We ran DFT-PBEsol on trigonal Ga2In2As3Sb (P3m1) (at 1.5 GPa) and found that its volume is 26.2 Å³/atom.
We ran DFT-PBEsol on tetragonal GaNa4Br5 (I4/m) and found that its volume is 26.8 Å³/atom.